Simulation summary

At the DFT-PBEsol level, PbBiO$_{2}$Cl (space group Cmcm, no. 63) shows a longest Cl–neighbour distance in the first coordination sphere of 3.668 angstrom. According to DFT-PBE, orthorhombic CaCl$_{2}$ (space group Pnnm, no. 58) (-2.4% (010) biaxial strain) has a longest Cl–neighbour distance in the first coordination sphere of 2.778 angstrom and an ε$_{⊥}$ (normal to the (010) plane) of 2.567 %. According to PBE+D3(BJ), YLuCl$_{6}$ (space group C2, no. 5) (+0.5% axial strain in the [100] direction) has a longest Cl–neighbour distance in the first coordination sphere of 2.647 angstrom and an average Poisson strain of -0.158 %. According to rev-vdW-DF2, FeCl$_{2}$ (space group C2/m, no. 12) (+1.5% (001) biaxial strain) (remark: not the ground state) has a longest Cl–neighbour distance in the first coordination sphere of 2.476 angstrom and an ε$_{⊥}$ (normal to the (001) plane) of -1.012 %. According to r²SCAN+D3(BJ), BeBrCl (space group Ima2) (-1% uniaxial strain along [001]) has a longest Cl–neighbour distance in the first coordination sphere of 2.025 angstrom and an average Poisson strain of 0.310 %. At the DFT-PBEsol level, ordered RbCuCl$_{1.5}$Br$_{1.5}$ (space group Cm, no. 8) (+2% axial strain in the [100] direction) shows a longest Cl–neighbour distance in the first coordination sphere of 2.491 angstrom. At the DFT-PBEsol level, ordered CsSn$_{0.5}$Ge$_{0.5}$Br$_{1.5}$Cl$_{1.5}$ (space group Pmmm, no. 47) (+1.5% (001) biaxial strain) shows a longest Cl–neighbour distance in the first coordination sphere of 2.780 angstrom and an ε$_{⊥}$ (normal to the (001) plane) of -0.504 %. At the DFT-PBE level, Ag$_{5}$PS$_{4}$Cl$_{2}$ (space group Amm2, no. 38) (+0.8% (010) biaxial strain) shows a longest Cl–neighbour distance in the first coordination sphere of 2.691 angstrom and an ε$_{⊥}$ (normal to the (010) plane) of -0.690 %. According to r²SCAN+rVV10, Re$_{2}$O$_{4}$Cl$_{5}$ (space group P1, no. 1) (-0.75% (001) biaxial strain) has a longest Cl–neighbour distance in the first coordination sphere of 2.303 angstrom and an ε$_{⊥}$ (normal to the (001) plane) of 0.525 %. At the DFT-PBE level, AuTe2Cl (space group Cmcm) (+0.5% uniaxial strain along [100]) shows a longest Cl–neighbour distance in the first coordination sphere of 3.666 angstrom and an average Poisson strain of -0.154 %. At the PBE+D3(BJ) level, BiSeCl (space group Pnma) shows a longest Cl–neighbour distance in the first coordination sphere of 2.945 angstrom. At the DFT (r2SCAN) level, BaPCl (space group Cc, no. 9) (-2% (001) biaxial strain) shows a longest Cl–neighbour distance in the first coordination sphere of 2.249 angstrom and an ε$_{⊥}$ (normal to the (001) plane) of 1.812 %.